We ran r²SCAN on Hf3SiO (Cmcm, no. 63) (+6.75% shear strain between [100] and [010]) and found that its density of states N(E) averaged over approximately EF ± 0.2 eV is 0.266 states/eV per atom, its energy relative to the unstrained structure is 28.33 meV/atom and its τ_shear is 8.572 GPa.
We ran TPSS on FeSi-type CrSi (-1.5% biaxial strain in the (110) plane) (remark: doubtful: the average over energy may be far from the value at the Fermi level itself, and can even change the other way) and found that its density of states N(E) averaged over approximately EF ± 0.2 eV is 1.017 states/eV per atom.
We ran r²SCAN on Ni5Pt2Fe2Mn (P4/mmm, no. 123) and found that its density of states N(E) averaged over approximately EF ± 0.2 eV is 0.957 states/eV per atom, its spin polarization P close to the Fermi level is -62.81 % and its maximum spin magnetic moment on a single atom is 3.748 Bohr magnetons.
We ran GGA-PBEsol on CdPd6Pt (P4/mmm, no. 123) and found that its density of states N(E) averaged over approximately EF ± 0.2 eV is 1.593 states/eV per atom.
When Al4CoCu5 (P4/mmm, no. 123) is calculated with r²SCAN (remark: doubtful: it relaxed to a cell whose proportions differ from the given one's by over 8%), the density of states N(E) averaged over approximately EF ± 0.2 eV is 0.279 states/eV per atom, the spin polarization P close to the Fermi level is -12.42 % and the maximum spin magnetic moment on a single atom is 1.769 Bohr magnetons.
We ran HISS on AlNbHf2 (Cmcm, no. 63) and found that its density of states N(E) averaged over approximately EF ± 0.2 eV is 0.540 states/eV per atom.
When Mn3Zr5 (P4/mmm, no. 123) is calculated with r²SCAN, the density of states N(E) averaged over approximately EF ± 0.2 eV is 0.997 states/eV per atom.
When GaAl3La4 (C2/m, no. 12) is calculated with r2SCAN+SOC, the density of states N(E) averaged over approximately EF ± 0.2 eV is 0.440 states/eV per atom.